When MgLu$_{2}$TiO$_{6}$ in R$\bar{3}$, no. 148 is calculated with MACE-MPA-0 (machine-learned potential), the bulk modulus is 126 GPa.